HLE16 gives tetragonal Ba₄CaTe₅ (space group I4/mmm, no. 139) an average ε_∞ of 4.793 and a polarization-averaged long-wavelength refractive index of 2.189.